Simulation summary

ordered ReSi0.5Ge0.5(100) surface (space group P21), 4.8 Å thick film
functional: DFT-PBEsol
mean distance to the closest neighbouring atom: 2.446 Å
slab thickness between the outermost nuclei: 3.608 Å
shortest interatomic distance d_min: 2.372 Å

CdMnSeTe (space group Cm), Sb substituting for Se, 1 in 8
functional: DFT-PBEsol
unit-cell parameter a: 7.494 Å
lattice parameter b: 4.369 Å
unit-cell edge length c: 7.473 Å
⟨d⟩ from the doped site to its 4 NNs: 2.700 Å
change in cell volume per atom: 0.884 %

ordered Cd0.5Hg0.5Se(11-20) surface (space group P3m1), 6.5 Å thick film
functional: DFT-PBEsol
calculated Eg (direct): 1.359 eV

Cu2O (space group Pn-3m), (111) surface, 7.5 Å film
functional: DFT-PBE
electron affinity χ: 4.33 eV
experimental value: Cu2O (cuprite, Pn-3m): electron affinity 3.3 eV (approximate)

Sb2Se2Te (space group R-3m), neutral Te vacancy (V_Te), 35-atom simulation cell, with respect to the elemental phases
functional: LAK
remark: doubtful: it includes the strain energy of another functional's geometry
energy of formation: 0.77 eV

Ga2NAs (space group P3m1)
functional: DFT-PBEsol
volume per atom: 16.6 Å³/atom

ordered Sn0.25Si0.75 (space group P-6m2), neutral Si vacancy (V_Si) (next to 1 Si and 3 Sn), supercell of 32 atoms
functional: DFT-r2SCAN
density of states N(E) averaged over approximately EF ± 0.4 eV: 0.172 states/eV per atom

Zr2TiN3(10-10) surface (space group P-3m1), 8.2 Å thick film
functional: DFT-PBEsol
vacuum work function: 3.67 eV

Nb3B2(100) surface (space group P4/mbm), 12.4 Å thick film
functional: r²SCAN+rVV10
remark: doubtful: it includes the strain energy of another functional's geometry
specific surface energy: 3.52 J/m²

Mg2CdZnO4 (space group Amm2)
functional: PBE+D3
average ε∞: 3.825
direction-averaged n(0): 1.956

antimony sulfide (Sb2S3) (space group R-3m), Cl at the S position (Cl_S) (6-fold site), -0.5% biaxial strain in the (0001) plane, 1/21 doping
functional: PBE+D3
substitution energy E_sub: 0.06 eV

In2TeS (space group Pmn21), (100) surface, 8.4 Å film
functional: DFT-PBEsol
mean distance to the closest neighbouring atom: 2.641 Å
slab thickness between the outermost nuclei: 7.457 Å
shortest interatomic distance d_min: 2.402 Å